Calculated properties

| compound | symmetry | theory | remark | excess enthalpy over a mechanical mixture of Pmmm Nb₃HfO₈ and Pmmm Ta₃HfO₈ [meV/atom] |
|---|---|---|---|---|
| TaNb₂HfO₈ | Pmmm, #47 | r2SCAN | doubtful: the cell and its end members may not have kept one structure | -2.359 |